Ge₃SnSi₂N₈ (#6) by PBE (remark: doubtful) → hole mass (harmonic mean over directions) 1.833 m_e
tetragonal Bi₂Pd by PBE → formation energy -0.2 eV/atom
(112̄0)-oriented Ga₃Al₂As₅ surface (#160), d_slab = 4.0 Å by PET-OMat-S (machine-learned potential) → surface energy 0.5 J/m2
Mo₂S₃Se, sheet by PBEsol → hole mass (harmonic mean over directions) 0.590 m_e
ScNbP₂Br₂ (#6), sheet, layer count 3 by HSE03 (remark: doubtful) → ionization energy 5.9 eV
Li2ClBr (R-3m), neutral Li vacancy, 28-atom cell by PBE (remark: doubtful: the moment doesn't fit the electron count, so bands are partly filled on this k-mesh) → net spin moment of the cell 0.650 μB, largest spin moment on one atom 0.082 μB
Bi2SeSCl2 (Pmc21) by PBE+D3(BJ) → volume 27 Å³/atom
(0001)-oriented t-tellurium surface, d_slab = 13.9 Å by PBEsol+SOC → work function 4.7 eV; vs observed: Te (hexagonal, P3121): work function = 4.95 eV
Sr₆GaN₅ (#193), carbon incorporated on the nitrogen sublattice (C_N) (3-fold site), 1/10 substitution by r2SCAN → substitution energy 3.0 eV
NiAs-type ZrTe (P63/mmc) by PBEsol → formation energy -0.9 eV/atom
Al₂InGa₃P₆ (#8) by r2SCAN → computed band gap 0.9 eV
Li₈Ge₂SO₇ (#6) by PBE → volume 11 Å³/atom